Simulation summary

Crystal  Symmetry  Functional  net spin moment [μB/atom]
Ti3Mn3GeSi2  P-62m, #189  PBEsol  0.00